[HSE06-D3//r2SCAN+rVV10] AlMe2Cl adsorbed on fluorinated bixbyite Y2O3(111), with 3.1 bridging F per nm², coverage 0.52 per nm², intact (remark: not checked against measurements): adsorption energy referenced to half a gas-phase [AlMe2Cl]2 molecule = -2.49 eV
[rev-vdW-DF2 on r2SCAN+rVV10 geometries] one CO molecule on free-standing monolayer h-BN with a triangular nine-atom hole (six B and three N) whose 9 rim atoms each carry one H (remark: r2SCAN+rVV10 missed its lab check on the few such cases measured): adsorption energy (in its physisorption well on the way in, negative if bound) = -0.177 eV, adsorption energy in the well inside the pore (vs. free gas, negative if bound) = -0.179 eV, adsorption energy (in its physisorption well on the way out, negative if bound) = -0.119 eV
[rev-vdW-DF2 on r2SCAN+rVV10 geometries] one H2 molecule on free-standing graphene with a six-atom hole (one ring) whose 6 rim atoms each carry one H (remark: r2SCAN+rVV10 missed its lab check on the few such cases measured): physisorption energy E_phys (negative if exothermic) = -0.068 eV
[HSE06-D3//r2SCAN+rVV10] AlMe2Cl adsorbate on Ge(100)-(2×1) with every dimer atom carrying one H, molecular adsorbate, areal density 0.78 nm⁻² (remark: not checked against measurements): adsorption energy referenced to half a gas-phase [AlMe2Cl]2 molecule = -0.11 eV
[rev-vdW-DF2//r2SCAN+rVV10] AlMe3 adsorbed on hydroxylated α-Al2O3(1-102), with 4.1 terminal OH and 4.1 bridging OH per nm², molecular adsorbate, areal density 0.82 nm⁻² (remark: not checked against measurements; at best metastable, as a reacted form is lower in r2SCAN+rVV10): E(adsorbate/surface) − E(surface) − ½E(Al2Me6) = -1.10 eV
[r2SCAN+rVV10] AlCl3/(2×2)-O/Ru(0001) with a quarter monolayer of hcp-site O, molecular adsorbate, areal density 0.99 nm⁻² (remark: not checked against measurements): adsorption energy relative to ½ Al2Cl6 = -1.84 eV
[RPBE-D3//r2SCAN+rVV10] AlCl3 adsorbed on fluorinated bixbyite In2O3(111) with 10.1 F per nm², molecular adsorbate, areal density 0.56 nm⁻² (remark: not checked against measurements; one of several forms of this termination; a bond of the surface opens): adsorption energy relative to ½ Al2Cl6 = -1.60 eV
[RPBE-D3//r2SCAN+rVV10] AlMe3 adsorbed on GaN(10-10), with one NH2 on each top Ga and one H on each top N, molecular adsorbate, areal density 1.01 nm⁻² (remark: not checked against measurements): E(adsorbate/surface) − E(surface) − ½E(Al2Me6) = -0.98 eV